First-principles data

Compound	System	Functional	Remark	Result
Ir(110)/w-AlN(0001)/Ir(110) capacitor in short circuit	8 cation planes thick, fcc Ir strained to fit the film, abrupt single-domain model, at the interface that the polarization points toward	r²SCAN+rVV10	not checked against measurements	distance from the film's outermost cations to the electrode's first plane 2.03 Å; buckling of the electrode's first plane 0.11 Å; Bader charge of the nearer half of the electrode -6.68 e/nm²; mean Bader charge of the film's outermost N -2.32 e; greatest height of the film's N beyond its outermost cations -0.54 Å
aqueous reaction with reactants H2O and Si(OH)(NHSiH3)3 and products SiH3(NH2) and Si(OH)2(NHSiH3)2	undissociated solutes at 1 mol L⁻¹ in pure water, no explicit solvent molecules	ωB97M-V/SMD//B3LYP-D4	checked against only a few measurements	Gibbs energy of reaction at 25 °C -36.5 kJ/mol; electronic energy of reaction -18.3 kJ/mol
appearance of Cl⁺ from gaseous SiCl2(OSiH3) under electron impact (co-products: SiCl(OSiH3) + 2 e⁻)	-	r²SCAN-D4//ωB97X-D3(BJ)	not checked against measurements	thermochemical threshold energy at 0 K 16.12 eV
[In(OH)(H2O)5]²⁺ dissolved in water	S = 0 state in an octahedral environment	ωB97M-V/SMD//B3LYP-D4 with no outer waters	-	Wiberg bond order from In to hydroxide 0.62; lowest Wiberg bond order from In to water 0.29; highest Wiberg bond order from In to water 0.30